We ran transition-state theory on RPBE with PBEsol's prefactor on a lone Cr adatom at a square-microfaceted A step on Ru(0001) (remark: the same calculation in r2SCAN+rVV10 missed its lab check on barriers; functionals disagree on its spin) and found that its k_edge per path for hopping along the step foot (T = 25 °C) is 8500 s⁻¹, its k_edge per path for hopping along the step foot (T = 100 °C) is 490000 s⁻¹, its k_edge per path for hopping along the step foot (T = 250 °C) is 5.1e+07 s⁻¹ and its k_edge per path for hopping along the step foot (T = 400 °C) is 6.6e+08 s⁻¹.
We ran rev-vdW-DF2 on r2SCAN+rVV10 geometries on one Ar atom in CaMgSi2O6 glass (energetically preferred site in one glass model, centered 2.84 Å from the nearest atom of the unperturbed network, closest approach Ar–O at 2.93 Å) (remark: not checked against measurements; a learned potential made the glass) and found that its solution energy E_sol (gas-phase reference, negative = bound) is -0.08 eV.
When a top Sn atom (originally bonded to 5 O) carrying 3 OiPr (the surface has 3 H on its O atoms) on (110) face of rutile SnO2 without adsorbates (in-plane supercell area: 1.29 nm2) is calculated with r2SCAN+rVV10 (remark: a state may be metastable; sensitive to the slab's thickness), the q_Bader(Sn) is 2.52 e, the summed ligand Bader charge is -1.84 e, the outward movement of the Sn atom is 2.35 angstrom, the shortest bond length between the Sn atom and the surface is 2.08 angstrom and the number of remaining Sn–surface bonds is 3.
When the gas-phase oxidative-addition pathway from Rh(CH2CHCH2)(CO)2 + HF to RhH(CH2CHCH2)F(CO)2 is calculated with PBE0-D3(BJ)//ωB97X-D3(BJ) (remark: the same calculation in ωB97M-V missed its lab check on activation energies), the ΔH‡ (298 K, singlet path, vs. separated reactants) is 152.7 kJ/mol.